O interstitial in amorphous In-Zn-O (In:Zn = 5:1), at a site where it rests at charge 0 as a peroxide ion, with O bonded to Zn at 1.98 Å, Zn at 2.05 Å, In at 2.22 Å, and O bonded to Zn at 2.01 Å, In at 2.42 Å, In at 2.44 Å by HSE06 (remark: a learned potential made the glass; not checked against measurements, and a related check on crystals missed; a single hole may be bound too weakly; one site in one model; includes a lasting rearrangement of the glass) → effective U of the defect -1.07 eV
O vacancy near the interface of amorphous Al2O3 on bixbyite In2O3(001), 4.7 Å into the bixbyite In2O3 from interface 1, at a site bonded to 4 In by r²SCAN (remark: one site in one model; the same calculation in HSE06 missed its lab check) → effective correlation energy U (negative for negative-U behavior), charge state +1 0.18 eV
an interstitial O2 molecule in amorphous In-Ga oxide (In:Ga = 1:2), at a site beside a void where it rests at charge 0 as a triplet O2 molecule, with O bonded to no metal, and O bonded to no metal by r²SCAN (remark: a learned potential made the glass; not checked against measurements, and a related check on crystals missed; one site in one model; includes a lasting rearrangement of the glass) → effective U of the defect 0.00 eV
interstitial O in amorphous In-Zn oxide (In:Zn = 1:5), at a site where it rests at charge 0 as a peroxide ion, with O bonded to Zn at 2.05 Å, In at 2.39 Å, and O bonded to Zn at 2.03 Å, Zn at 2.22 Å by DD-PBE0 (remark: a learned potential made the glass; not checked against measurements, and a related check on crystals missed; a single hole may be bound too weakly; one site in one model) → effective U of the defect -1.08 eV
N on O's site in amorphous In-Zn oxide (In:Zn = 2:1), mean over sites by DD-PBE0 (remark: a learned potential made the glass; not checked against measurements, and a related check on crystals missed; a single hole may be bound too weakly) → effective U of the defect -0.28 eV
peroxide O-O bond arising from self-trapping of holes (net charge +2) in amorphous In-Ga-Zn-O with [In]:[Ga]:[Zn] = 1:3:2, on atoms within a few angstroms of one oxygen site at the valence band top, originally bonded to gallium at 1.84 and 1.86 Å and zinc at 1.97 Å by HISS (remark: a learned potential made the glass; not checked against measurements, and a related check on crystals missed; a single hole may be bound too weakly; one site in one model) → effective U of the defect -0.50 eV
an N vacancy near the interface of Si2N2O on Si(001), 0.4 Å into the Si from interface 2, at a site bonded to 3 Si by r²SCAN (remark: one site in one model; the carrier is trapped on other atoms nearby; the same calculation in HSE06 missed its lab check) → effective correlation energy U (negative for negative-U behavior), charge state +1 1.56 eV
one N atom replacing one O atom in amorphous In-Ga-Zn oxide (In:Ga:Zn atomic ratio 1:2:1), where the host O had bonds of 1.84 Å to Ga, 1.92 Å to Zn and 2.10 Å to In by HISS (remark: a learned potential made the glass; not checked against measurements, and a related check on crystals missed; a single hole may be bound too weakly; one site in one model; includes a lasting rearrangement of the glass) → effective U of the defect 1.36 eV
vacant O site near the boundary between non-crystalline HfO2 and non-crystalline Al2O3, 0.5 Å deep in the a-HfO2 layer measured from interface 2, bonded to 1 Al and 3 Hf by HISS (remark: one site in one model; the same calculation in HSE06 missed its lab check) → effective correlation energy U (negative for negative-U behavior), charge state 0 1.51 eV
interstitial H near the interface of Al2O3 on Al0.25Ga0.75N(0001), 2.4 Å into the amorphous Al2O3 from interface 1, the Ga face, (0001), of Al0.25Ga0.75N against Al2O3, bonded to 1 O at charge +1, bonded to 3 Al at charge -1 by HISS (remark: one site in one model; its depth differs with its charge; the same calculation in HSE06 missed its lab check) → effective correlation energy U (negative for negative-U behavior), charge state 0 -3.61 eV
oxygen vacancy close to the interface between amorphous Al2O3 and (-201) β-Ga2O3, at a depth of 1.9 Å in amorphous Al2O3 from interface 2, 3-fold coordinated by Al by TASK (remark: one site in one model; a lower structure may be missing; the same calculation in HSE06 missed its lab check) → effective correlation energy U (negative for negative-U behavior), charge state +1 -1.27 eV
V_O near the GeO2/Ge(001) interface, at a depth of 0.1 Å in amorphous GeO2 from interface 2, 2-fold coordinated by Ge by r²SCAN (remark: one site in one model; the same calculation in HSE06 missed its lab check) → effective correlation energy U (negative for negative-U behavior), charge state -1 -1.14 eV
substitutional N at the O site in amorphous InGaZnO4 quenched at 3 K/ps, at the oxygen site whose three bonds to gallium measured 1.89, 1.89 and 1.92 Å before defect formation by DD-PBE0 (remark: a learned potential made the glass; not checked against measurements, and a related check on crystals missed; a single hole may be bound too weakly; one site in one model; includes a lasting rearrangement of the glass) → effective U of the defect -0.59 eV
vacant O site near the boundary between non-crystalline Al2O3 and non-crystalline SiO2, at a depth of 2.1 Å in amorphous Al2O3 from interface 2, 3-fold coordinated by Al by r²SCAN (remark: one site in one model; includes a wider rearrangement of the stack; the same calculation in HSE06 missed its lab check) → effective correlation energy U (negative for negative-U behavior), charge state 0 2.52 eV
N_O defect in a-In-Ga-O (In/Ga = 2/1), at the oxygen site bound to gallium at 1.92 and 1.94 Å and to indium at 2.06 Å before defect formation by HSE06 (remark: a learned potential made the glass; not checked against measurements, and a related check on crystals missed; a single hole may be bound too weakly; one site in one model) → effective U of the defect -0.38 eV
Si vacancy near the interface of HfO2/SiO2 on Si0.75Ge0.25(001) strained to Si, 7.3 Å into the Si0.75Ge0.25 from interface 1, the upper (001) face of Si0.75Ge0.25 against SiO2, at a site bonded to 2 Ge + 2 Si by HISS (remark: one site in one model; not converged with the cell's size; the same calculation in HSE06 missed its lab check) → effective correlation energy U (negative for negative-U behavior), charge state -1 0.35 eV
silicon vacancy close to the Si(001)/Si3N4 interface, 1.1 Å on the Si side of interface 2, site with 2 N and 2 Si bonded neighbours by TASK (remark: one site in one model; includes a wider rearrangement of the stack; not converged with the cell's size; the same calculation in HSE06 missed its lab check) → effective correlation energy U (negative for negative-U behavior), charge state +1 -2.31 eV, effective correlation energy U (negative for negative-U behavior), charge state 0 0.94 eV
one N atom replacing one O atom in amorphous In-Ga-Zn oxide (In:Ga:Zn atomic ratio 4:1:1), O site with Ga–O = 1.82 Å and In–O = 2.11, 2.17 Å before defect formation by HSE06 (relaxed in HSE06) (remark: a learned potential made the glass; not checked against measurements, and a related check on crystals missed; one site in one model) → effective U of the defect 0.48 eV
near-interfacial H_i defect in the a-HfO2/single-layer MoS2 heterostructure, 4.3 Å from interface 1 in a-HfO2, coordinated by 1 Hf and 1 O in the +1 charge state and by 2 Hf in the -1 charge state by TASK (remark: one site in one model; its depth differs with its charge; the same calculation in HSE06 missed its lab check) → effective correlation energy U (negative for negative-U behavior), charge state 0 -4.10 eV
HfO2 over a SiO2 interfacial layer on Si(110), Si dangling bond (backed by three Si, a centre of the Pb family) near the interface, interface 4 (lower Si(110) face in contact with SiO2), 0.9 Å into the Si by r²SCAN (remark: one site in one model; the same calculation in HSE06 failed its lab check) → effective correlation energy U (negative for negative-U behavior), charge state 0 0.82 eV
N_O defect in a-In-Zn-O (In/Zn = 1/2), at the oxygen site bound to zinc at 1.96 and 2.03 Å and to indium at 2.06 and 2.46 Å prior to defect formation by HISS (remark: a learned potential made the glass; not checked against measurements, and a related check on crystals missed; a single hole may be bound too weakly; one site in one model) → effective U of the defect -0.05 eV
N on O's site in amorphous In-Ga-Zn oxide (In:Ga:Zn = 1:1:2), at an O site originally bonded to Ga at 1.92 Å, Zn at 1.94 Å, Zn at 2.03 Å, In at 2.20 Å by r²SCAN (remark: a learned potential made the glass; not checked against measurements, and a related check on crystals missed; a single hole may be bound too weakly; one site in one model) → effective U of the defect 0.27 eV
one N atom replacing one O atom in amorphous In-Ga-Zn oxide (In:Ga:Zn atomic ratio 1:4:1), at the oxygen site bound to gallium at 1.83 and 1.87 Å and to indium at 2.25 Å before defect formation by HISS (remark: a learned potential made the glass; not checked against measurements, and a related check on crystals missed; a single hole may be bound too weakly; one site in one model) → effective U of the defect 1.13 eV
extra H atom at an interstitial site near the amorphous HfO2/amorphous In2O3 interface, distance to interface 2 = 6.8 Å, in a-In2O3, CN(O) = 1 at q = +1, CN(In) = 2 at q = -1 by HISS (remark: one site in one model; not converged with the cell's size; its depth differs with its charge; the same calculation in HSE06 missed its lab check) → effective correlation energy U (negative for negative-U behavior), charge state 0 -4.06 eV